Calculated properties

Calculations on TmAcO3 in Pnma, No. 62 with r2SCAN yield a G of 75 GPa and an E-modulus of 192 GPa.
Calculations on ZrPd2Cu in Pmmn, No. 59 with r2SCAN yield an average volume per atom of 15.5 Å³/atom.